First-principles data

r2SCAN+D3(BJ) gives Ga3Al3As2PSb3 [P31m, No. 157] (remark: doubtful: it includes the strain energy of another functional's geometry) a mixing enthalpy with respect to P3m1 GaAlAsSb and P3m1 GaAlPSb of -1.261 meV atom⁻¹.